{"formula": "C7H10CuN2O6", "sg": "P-1", "xc": "r2SCAN+rVV10", "average QTAIM atomic volume of N [Å3]": 12.1, "average QTAIM atomic volume of H [Å3]": 3.8, "average QTAIM atomic volume of Cu [Å3]": 10.3, "average QTAIM atomic volume of C [Å3]": 7.4, "average QTAIM atomic volume of O [Å3]": 16.5}
{"formula": "U4C2N", "sg": "R-3m", "xc": "r²SCAN", "real part of the dielectric function at 633 nm": 9.0, "imaginary part of the dielectric function at 633 nm": 17}
{"formula": "VFeNiSi", "sg": "F-43m", "xc": "r²SCAN", "net magnetic moment μ [Bohr magnetons per atom]": 0.20}
{"formula": "Mg3Rh", "sg": "Pmmn", "xc": "r²SCAN", "average Bader charge of Mg [e]": 1.45, "average Bader charge of Rh [e]": -4.35}